When tavorite-type NaFe(SO4)F is calculated with r2SCAN+U and HSE06 (remark: has imaginary modes), the ε_inf is 2.48, the refraction index is 1.57, the birefringence is 0.032, the electronic zero-frequency reflectivity R(0) is 0.050, the electronic polarizability volume is 7.54 Å³ per formula unit and the largest ωLO among the polar modes is 1193 1/cm.
We ran r2SCAN meta-GGA on Y2GeO5 (Pnma) (remark: without LO-TO splitting) and found that its highest optical phonon frequency at Γ is 826 1/cm.
When Ca6Ni5O15 (No. 4) is calculated with HSE06 hybrid DFT, the ε_inf is 5.19, the refraction index is 2.28, the birefringence is 0.589, the electronic zero-frequency reflectivity R(0) is 0.152 and the electronic polarizability volume is 41.2 Å³ per formula unit.
When TiTaV2O6 (No. 1) (at 600 K) is calculated with r2SCAN+U, the cubic anharmonic force as a percentage of the harmonic force at classical thermal displacements is 25, the percentage contribution of four-phonon processes to the scattering of heat-carrying phonons is 6 and the percentage of κ_lat carried by phonon coherences is 8.
When La2MnAgAs2O2 (No. 115) is calculated with r2SCAN meta-GGA, the nearest-neighbour La–O distance is 2.39 angstrom, the nearest-neighbour Ag–As distance is 2.61 angstrom and the nearest-neighbour Mn–As distance is 2.61 angstrom.
When SnClF (Pnma) is calculated with r2SCAN+rVV10, the F_vib including zero-point energy at 50 K is 28 meV per atom, the F_vib including zero-point energy at 100 K is 23 meV per atom, the F_vib including zero-point energy at 200 K is -1 meV per atom, the F_vib including zero-point energy at 298 K is -35 meV per atom, the F_vib including zero-point energy at 600 K is -183 meV per atom and the F_vib including zero-point energy at 1000 K is -438 meV per atom.
When Gd2OSe2 (Pnma) (at 300 K) is calculated with r2SCAN meta-GGA, the median speed of heat-carrying phonons along the highest-κ direction is 1.6 km/s and the median phonon lifetime (heat-carrying modes, κ_max direction) is 8.3 ps.
When electron transport in L12 HoAl3 is calculated with HSE06 hybrid DFT, the Seebeck coefficient (1e+18 cm⁻³ doping, 300 K) is 0 μV K⁻¹, the Seebeck coefficient (1e+19 cm⁻³ doping, 300 K) is 0 μV K⁻¹, the Seebeck coefficient (1e+20 cm⁻³ doping, 300 K) is 1 μV K⁻¹ and the Seebeck coefficient (1e+21 cm⁻³ doping, 300 K) is 0 μV K⁻¹.
When Mo2RhPt (Pmm2) is calculated with r2SCAN meta-GGA, the electrical resistivity along the a axis at room temperature is 10 uOhm cm, the b-axis resistivity at room temperature is 11 uOhm cm and the ρc(300 K) is 14 uOhm cm.
When ZnMnSn2O6 (R3) (at 300 K) is calculated with r2SCAN+U, the median free path of the heat carriers is 49 nm, the median group velocity of heat-carrying phonons is 3.2 km/s and the median relaxation time of heat-carrying phonons is 12 ps.
We ran r2SCAN meta-GGA on Sc3InN2 (No. 194) and found that its ħΩ_p is 4.1 eV, its rms Fermi velocity is 0.53 ×10⁶ m/s, its D(EF) including both spins is 0.35 per eV per atom, its electron-phonon coupling parameter λep is 0.28, its transport e-ph coupling strength (λtr) is 0.32 and its phonon energy at which the cumulative transport electron-phonon coupling reaches half its total is 19 meV.
We ran r2SCAN meta-GGA on fcc Co and found that its avg. on-site spring constant k of Co is 162 N/m.